α-cristobalite SiO₂(101) with 2.4 trimethylsilyl-capped oxygen atoms and 2.4 OH groups per nm², band of the O-H stretch of OH bonded to Si (2 modes per cell) at the reacting site before the step O-H* + HfCl4 → O-HfCl3* + HCl, 1.6 nm² cell by r²SCAN+rVV10 (remark: one of several forms of this termination) => mean bond length ⟨r⟩ of the stretching bonds 0.963 Å, bond-parallel Cartesian force constant k_∥ between the two bonded atoms 49.4 eV/Å²